| Crystal | Symmetry | System | Theory | Remark | Result |
|---|---|---|---|---|---|
| pristine p(2×2)-reconstructed Ge(100) with buckled dimers | - | reacted W(CO)6 (split into C5O5W (on Ge) and CO (on Ge)), adsorbate coverage of 0.78 per nm² | r²SCAN on r²SCAN+rVV10 geometries | other products may be lower | vacuum level (VL) shift due to the adsorbate, referenced to the adsorbate-free surface 0.49 eV |
| fluorinated monoclinic HfO2(-111) surface (18.3 F/nm²) | - | Al atom (in CH3Al; bonded to C, and to 3 F of the surface) of reacted AlHMe2 (split into CH3Al (on F) and CH4 (with no bond to the surface)), adsorbate coverage of 0.76 per nm² | PBEsol ΔSCF on r²SCAN+rVV10 geometries | not checked against measurements; the surface is metastable, as it has a lower form; other products may be lower | core-level Al 2p3/2 binding-energy shift (relative to Al bonded to H and 2 C in gaseous AlHMe2) 2.40 eV |
| bare Ru(0001) | - | C atom (bonded to 3 H and Zn; one of 2 alike) of intact adsorbed ZnMe2, coverage 0.99 per nm² | RPBE ΔSCF on r²SCAN+rVV10 geometries | its lab check passed, but had no case like this; at best metastable, as a reacted form is lower | C 1s binding energy (referenced to the Fermi level, calibrated to one measured line) 283.29 eV |
| aqueous cleavage of the Si-Si bond of SiF3-SiH2CH3 (a cluster model of carbon-doped silicon) by F⁻ | - | with 3 extra explicit water molecules and 1 M etchant, via an associative route | LC-ωPBE-D3(BJ)/SMD//B3LYP-D4 | this method missed its lab check | free energy of intermediate 1 (adduct) at 25 °C with respect to the separated reactants -10.7 kJ mol⁻¹; Gibbs free energy of TS2 (Si–O bond formation) relative to the separated reactants at 25 °C 17.0 kJ mol⁻¹; ΔG(IM2) relative to isolated reactants (adduct, T = 25 °C) 11.4 kJ mol⁻¹; Gibbs energy of the third transition state relative to the separated reactants (Si-Si breaks and H transfer, 25 °C) 99.1 kJ/mol; relative Gibbs energy of the post-reaction complex (25 °C, separated reactants as zero) -117.2 kJ mol⁻¹ |
| O-vacancy-bound H (one per vacancy) in a-In2O3 with 150 atoms per cell | - | - | r2SCAN meta-GGA | a learned potential made the glass; not checked against measurements; the RPA puts such levels lower in energy; leaves out sites that trap nothing; some of its traps are shallow in r2SCAN, and may ionise in a larger cell | standard deviation over sites of the Fermi level at which charge states +1 and -1 have equal formation energy 0.49 eV; spread (1σ) of the +1/-1 defect transition level over sites, once any downhill hop has occurred in each charge state 0.40 eV |
| antiferrodistortive strontium titanate | - | substitutional nickel impurity at the titanium site (Ni_Ti), charge -1, spin 1/2, about C1 symmetry, nucleus: Ni with 6 O at 1.90 to 2.06 Å, part of the defect and with the most spin | HSE06 hybrid DFT | not checked against measurements; some of the distortion may be the host's own | nickel-61 quadrupolar coupling constant CQ -44.3 MHz; asymmetry of the EFG tensor 0.06 |
| shorted metal-insulator-metal capacitor with TaC(110) electrodes and a wurtzite AlN(0001) dielectric | - | 8 cation layers, rock-salt TaC strained to match the film, abrupt interfaces, single domain, layers numbered along the polarization direction | r²SCAN+rVV10 | not checked against measurements; an electrode reconstructed | polar cation–anion off-centring along the film normal in cation layer 7 0.59 Å; polar cation–anion off-centring along the film normal in cation layer 8 0.62 Å |
| hafnium (Hf) | P63/mmc | rhenium at a substitutional site (Re_Hf) | r2SCAN meta-GGA | not checked against measurements | dissolution energy of Re, referenced to bulk Re 0.83 eV |
| reaction Al(C2H5)(Cp)* → Al(Cp)* + C2H5* on Al/Cu-terminated θ-CuAl2(101) | - | - | harmonic transition-state theory on rev-vdW-DF2 | this method missed its lab check on barriers | base-10 logarithm of the forward reaction rate constant in s⁻¹ at 200 °C 6.4; base-10 logarithm of the forward reaction rate constant in s⁻¹ at 300 °C 7.5; base-10 logarithm of the forward reaction rate constant in s⁻¹ at 400 °C 8.2; lg(k_rev/s⁻¹) at 300 °C, site-normalised, unit coverages 5.8 |
| hydroxylated α-cristobalite SiO2(101) (single silanols, 4.9 OH/nm²) | - | gain peak (mostly the O-H stretch of hydrogen-bonded OH bonded to Si) in the infrared difference spectrum (after less before, reacting groups only, field normal to the surface, 20 cm-1 line width) of the step O-HfCl3* + H2O2 → O-HfCl2(OOH)* + HCl (earlier: HfCl4 binds at O-H and loses Cl as HCl), in-plane cell area of 1.6 nm² | r²SCAN+rVV10 | not checked against measurements; the product may have lower forms | increase in IIR per cell, reported as one line of the same peak amplitude 210 km/mol |
| amorphous 1:4:1 indium-gallium-zinc oxide | - | O atom (neighbours Ga at 1.83 Å (which has 4 O), Ga at 1.86 Å (3 O), Ga at 1.89 Å (4 O); 4.01 Å from the defect) at an O vacancy holding one H (charge 0; as H on metal; the missing O was bonded to 1 In, 1 Ga and 1 Zn; nearest metals Zn at 2.3 Å, Ga at 2.4 Å, In at 2.6 Å, Ga at 2.9 Å and Zn at 3.1 Å) | LAK on r²SCAN geometries | not checked against measurements; a learned potential made the glass; this form is never the stable one in HSE06 | Fermi contact coupling A_iso of ¹⁷O -63.1 MHz; smallest-magnitude principal value of the ¹⁷O hyperfine tensor -50.0 MHz; principal ¹⁷O HFCC (middle in magnitude) -50.2 MHz; largest-magnitude ¹⁷O A-tensor principal component -89.1 MHz |
| dissociation of Ir(cyclo[CCHCHCHCH])(COD)* into Ir(COD)* and cyclo[CCHCHCHCH]* on the Ir(100) surface | - | cod: 1,5-cyclooctadiene | rev-vdW-DF2 | this method missed its lab check; an adsorbate's ring lies on the surface, and has nearly left its metal; only an estimate, as no saddle converged | activation barrier relative to the adsorbed reactant 0.34 eV |